First-principles data

Within r²SCAN+D4, MoO3-II [P21/m] is found to have a ΔHf of -2.07 eV per atom. In the lab, MoO3 (orthorhombic MoO3 type, Pnma) shows a formation enthalpy of -1.955 eV/atom (298 K).